Computed values

Formula & Space group & Theory & R(450 nm) [%] & R(550 nm) [%] & R(633 nm) [%] & R(650 nm) [%] \\
\hline
Hf$_2$TiN$_3$ & No. 139 & r2SCAN & 56 & 83 & 85 & 84 \\
Ti$_3$Rh$_2$Si$_3$ & No. 63 & r2SCAN & 49 & 54 & 53 & 53 \\
Ca3Ag2Ga9 & Immm & r2SCAN & 62 & 64 & 64 & 63 \\
La$_2$Pd$_6$Ge & No. 166 & r2SCAN & 48 & 51 & 49 & 49 \\
Ni$_3$Sn$_4$ & No. 166 & r2SCAN & 57 & 55 & 56 & 55 \\
Mg6AgIn2 & C2/m & r2SCAN & 85 & 86 & 85 & 85 \\
LiAg & No. 141 & r2SCAN & 81 & 83 & 82 & 82 \\
SmPtSi & I41md & r2SCAN & 36 & 52 & 54 & 55 \\
NbAl10 & Fd-3m & r2SCAN & 65 & 65 & 65 & 66 \\
Zr$_2$TiNiIr$_2$Al$_3$ & No. 38 & r2SCAN & 51 & 54 & 54 & 55 \\
Pd$_3$Zn$_3$Al & No. 166 & r2SCAN & 49 & 75 & 80 & 80 \\
Sc$_4$Pd$_3$ & No. 166 & r2SCAN & 25 & 48 & 56 & 55 \\
CsYAuTe$_3$ & No. 63 & r2SCAN+rVV10 & 28 & 20 & 16 & 15 \\
Nb$_6$VSn & No. 200 & r2SCAN & 57 & 61 & 64 & 64 \\
Mg$_3$Ag$_4$Ga & No. 166 & r2SCAN & 75 & 63 & 62 & 61 \\
Hf$_3$AuC & No. 63 & r2SCAN & 41 & 50 & 54 & 54 \\
Sr2PtGa10 & I4/mmm & r2SCAN & 59 & 56 & 55 & 55 \\
UB$_4$ & No. 127 & r2SCAN & 40 & 45 & 51 & 51 \\
Ni2IrPt & R-3m & r2SCAN & 65 & 73 & 74 & 75 \\
Pd4GaBi5 & C2/m & r2SCAN & 59 & 60 & 62 & 62 \\
Ca$_2$Au$_4$Al$_5$ & No. 69 & r2SCAN & 58 & 61 & 62 & 62 \\
Sr2Ag4GaSn3 & P-4m2 & r2SCAN & 36 & 53 & 67 & 68 \\
Ca$_2$Au$_4$GaAl$_3$ & No. 115 & r2SCAN & 68 & 72 & 69 & 70 \\
Au$_6$Zn$_2$In & No. 12 & r2SCAN & 73 & 83 & 84 & 84 \\
La$_4$Ni$_3$C$_5$ & No. 12 & r2SCAN & 40 & 45 & 47 & 48 \\
Pd$_2$Cu$_5$Ag$_2$ & No. 12 & r2SCAN & 54 & 60 & 65 & 66 \\
YNi$_2$P$_2$ & No. 139 & r2SCAN & 44 & 44 & 46 & 47 \\
Sr$_2$Ni$_4$SnSb$_3$ & No. 115 & r2SCAN & 31 & 39 & 49 & 50 \\
LaAuGe3 & I4mm & r2SCAN & 64 & 65 & 67 & 67 \\
Ti2PdAl & P4/mmm & r2SCAN & 47 & 49 & 53 & 53 \\
Y$_3$IrC$_4$ & No. 71 & r2SCAN & 40 & 38 & 35 & 35 \\
CrMn$_3$Co$_4$ & No. 139 & r2SCAN & 53 & 56 & 64 & 64 \\